First-principles data

The (116) face of PbPd5RhMg5 [#119] was studied in r2SCAN meta-GGA (remark: on (116), S next to Mg and Rh, H to Pd and Rh), where its DFT-r2SCAN energy of side-by-side H2S dissociation products equals -2.07 eV.